First-principles data

At the Boltzmann equation in PBEsol level, Br8 Na6 Sr1 [#225] (temperature: 300, grain: 20) shows a PBEsol-BTE average phonon linewidth normalized by frequency at room temperature of 8.86 %.

According to r2SCAN+U, Cr1 Mg1 O7 P2 [#5] has a bulk modulus K of 121 GPa.

At the r²SCAN level, Cu3 P1 S2 Te2 [#31] shows a phonon MFP at 50% of cumulative κ_L at room temperature from the Boltzmann transport equation with r2SCAN of 42.6 nm and a four-phonon scattering fraction for heat-carrying modes at room temperature from the Boltzmann transport equation with r2SCAN of 20.6 %.

According to r²SCAN, F1 Mo1 O4 Sm1 [#14] has a r2SCAN phonon thermal conductivity in the a direction at room temperature from Boltzmann transport theory of 2.16 W/(m K), a κ_lat,b (300 K, BTE, r2SCAN) of 1.76 W/(m K), a κ_L along c at room temperature (r2SCAN-BTE) of 2.46 W/(m K), a phonon MFP at 50% of cumulative κ_L at room temperature from the Boltzmann transport equation with r2SCAN of 24.4 nm, a direction-averaged phonon thermal conductivity of the isotopically pure crystal at room temperature from the Boltzmann transport equation with r2SCAN of 2.10 W/(m K) and a four-phonon scattering fraction for heat-carrying modes at room temperature from the Boltzmann transport equation with r2SCAN of 20.8 %.

According to r²SCAN, Co4ZnSi3 [R3] has a net transport spin polarization along the majority-spin direction of 58 %, a ħω_p (minimum over directions) of 1.36 eV, a largest principal plasma frequency of 1.55 eV, a resistivity–MFP product of 58.6 10⁻¹⁶ Ω m², a resistivity × electron MFP, best axis of 45.6 10⁻¹⁶ Ω m² and a resistivity × electron MFP, worst axis of 68.2 10⁻¹⁶ Ω m².

At the Boltzmann equation in r2SCAN+U level, Ce1 Ni1 O6 Te1 [#102] shows a coherence fraction κ_C/κ_L at room temperature (r2SCAN+U, BTE) of 10.53 % and an average frequency-normalised phonon broadening at room temperature from r2SCAN+U Boltzmann transport calculations of 2.31 %.

According to r²SCAN, N2 Se1 Zr2 [#194] has a bulk modulus K of 160 GPa.

At the r²SCAN level, Hf2 Ni2 Si3 [#63] shows a r2SCAN product λ⟨ω²⟩ of EPC constant and mean square phonon frequency of 228 meV² and a logarithmic average phonon frequency ω_log in r2SCAN of 18.7 meV.

According to Slack's formula on r2SCAN's elastic constants, Cd2 S3 Zn1 [#36] has a lattice thermal conductivity at room temperature from the Slack model of 1.24 W/(m K).

At the Boltzmann equation in r2SCAN level, hexagonal gadolinium indate (remark: without scattering by spins) shows a lattice thermal conductivity anisotropy ratio κ_max/κ_min at room temperature (BTE, r2SCAN) of 1.13, a r2SCAN BTE phonon thermal conductivity κ_ph in the direction of poorest heat conduction at room temperature of 11.59 W/(m K) and an isotropic average of the lattice thermal conductivity at room temperature at the r2SCAN level of 12.1 W/(m K).

At the r2SCAN+U level, F7 V2 [#15] shows an enthalpy of formation of -3.1 eV atom⁻¹.

At the G0W0@r2SCAN level, Nb4 Sb2 Si1 [#140] shows an inelastic lifetime τ of 2 eV electrons in the G0W0 approximation of 5.9 fs, a G0W0 electron inelastic mean free path at 2 eV of 1.6 nm, a G0W0 electron inelastic mean free path at 5 eV of 0.56 nm, a G0W0 quasiparticle lifetime of holes 2 eV below the Fermi level of 7.3 fs and an inelastic mean free path (IMFP) of 2 eV holes from G₀W₀ of 1.5 nm.

According to r²SCAN, Mg1 Ni1 Si2 [#63] has a volumetric mass density of 3.91 g/cm³, a decomposition energy (negative if stable) of 35 meV per atom, a crystal binding energy relative to isolated atoms of 4.23 eV atom⁻¹ and an electronic DOS g(E_F) of 0.30 per eV per atom.

According to r²SCAN, the (023) surface of Fe13Pb2 [P-1] has a γ_surf of 1.5 J/m².

According to r²SCAN, Ca4 La1 Te5 [#139] has a magnetic moment per atom of 0.0 μ_B/atom.

According to r2SCAN, from the optical spectrum, Ag1 Cu7 [#225] has a Drude plasma frequency of 8.69 eV.